Rh2Ga2Ge (P-3m1), neutral Ge vacancy, 30-atom supercell, referenced to the pure elements | PET-MAD-S 1.6 (machine-learned potential) | formation energy: 1.66 eV